Calculated properties

* gold indium sulfide AuInS<sub>2</sub> in P4<sub>2</sub>/m, (001)-plane biaxial strain: +1%: LAK (remark: doubtful) directional harmonic mean hole mass ⟨1/m<sub>h</sub>*⟩⁻¹ 1.545 m_e
* W-Pt compound WPt<sub>5</sub> in P-62m: EAM (force field) average volume per atom 15.7 Å³ per atom
* La-Hg-Bi compound La<sub>3</sub>Hg<sub>3</sub>Bi<sub>4</sub> in I-43d, in the unit cell of La<sub>3</sub>Au<sub>3</sub>Bi<sub>4</sub>: r²SCAN near-Fermi-level density of states (DOS, window half-width ≈ 0.4 eV) 0.517 states/eV per atom
* Mg6Te5Se in C2/m: GGA-PBEsol average volume per atom 24.8 Å³ per atom